DFT results

| Compound | Space group | Functional | D(E) averaged from about 0.4 eV below to about 0.4 eV above E_F [states/eV per atom] |
|---|---|---|---|
| ordered PdSe1.75S0.25 | P3m1 | DFT (LDA) | 0.403 |